DFT results

Cd(In) in Ba2InGa3Ge4 in P-4m2, no. 115 (site fraction 1/4) was studied in hybrid DFT (HSE06) (remark: doubtful: it includes the strain energy of another functional's geometry), where its energy of substitution equals -0.20 eV.